First-principles data

clean Ru(0001), gain peak (mostly the antisymmetric deformation of CH3 bonded to C; the higher in wavenumber of 2 such) in the infrared difference spectrum (after less before, reacting groups only, field normal to the surface, 20 cm-1 line width) of the step Cu(acac)2 → Cu(acac)* + acac*, cell area 1.0 nm² | r2SCAN+rVV10 (remark: not checked against measurements; the product may have lower forms) | IR band strength gained per cell, quoted for a single line with the same peak height: 2.4 km/mol
bare amorphous Al2O3, etch step CHF3(g) → CF2 (near the surface, with no covalent bond to it) + F (on 1 Al) + H (on 1 O) (CHF3 breaking its C-F bond), 1.11 nm² cell | RPBE//r2SCAN+rVV10 (remark: not checked against measurements; one patch of a glass that a learned potential made; other bonds change too) | activation energy from the adsorbed state: 0.46 eV | saddle-point energy relative to the separated-reactant asymptote: 0.36 eV | ΔE‡_rev: 0.35 eV
amorphous oxide of In and Zn in the atomic ratio 2:1, In atom (bonded to 5 O; to 6 O without the defect; 2.49 Å from the defect) at an O vacancy with one H 3.3 Å away (charge -1; as H on metal; the missing O was bonded to 3 In and 1 Zn; the metals nearest to the vacant site are In at 1.8 Å, In at 1.9 Å, In at 2.0 Å, In at 3.4 Å and In at 3.5 Å) | r2SCAN (remark: such values missed their lab check, which had only other elements; a learned potential made the glass; metals trap two of the electrons, and in HSE06 such forms are almost never as stable as charge +1) | quadrupole coupling constant C_Q of ¹¹⁵In: 184 MHz | EFG asymmetry parameter η: 0.72
V_O in a-In-Mg-O (In:Mg = 5:1), averaged across sites, E_F at the CBM, relative to half the O2 energy | HSE06 (remark: a learned potential made the glass; not checked against measurements; some of its traps are shallow in r2SCAN, and may ionise in a larger cell) | E^f (q = 0): 3.29 eV
AlI3(ads) on (Al,Rh)-terminated RhAl(110) with I preadsorbed at 4.9 nm⁻², surface cell area 1.01 nm² | rev-vdW-DF2 (remark: an adsorbed state may be short-lived) | minimum adsorbate–surface Al–Rh distance: 2.47 angstrom | minimum adsorbate–surface I–Al distance: 2.95 angstrom | maximum Al-I bond length within the adsorbate: 2.68 angstrom
Mo3Al in Pm-3n, No. 223, Nb_Mo center | r2SCAN (remark: not checked against measurements) | solution energy of Nb relative to bulk Nb and bulk Mo: -0.19 eV
TaAl3 in I4/mmm, No. 139, D0₂₂, ideal shear in the (001)[110] system, relaxed (other stresses zero) | r2SCAN | ΔV/V_0 at shear strain γ = 1.4%: 0.0 % | ΔV/V_0 at shear strain γ = 3.5%: 0.1 % | ΔV/V_0 at shear strain γ = 7%: 0.4 % | ΔV/V_0 at shear strain γ = 10.5%: 1.0 % | ΔV/V_0 at shear strain γ = 14%: 1.8 % | ΔV/V_0 at shear strain γ = 17.5%: 2.7 %
amorphous In-Ga-Zn-O (In:Ga:Zn = 1:3:2), O atom (bonded to 2 In and 2 Ga; 4.00 Å from the defect) at interstitial H (charge -1; as a hydroxyl; nearest metals Zn at 2.6 Å, Zn at 2.7 Å, Ga at 2.7 Å, In at 2.8 Å and Ga at 2.9 Å) | LAK on r2SCAN geometries (remark: such values missed their lab check; a learned potential made the glass; metals trap two of the electrons, and in HSE06 such forms are almost never as stable as charge +1) | ¹⁷O NMR quadrupolar coupling parameter C_Q: -2.74 MHz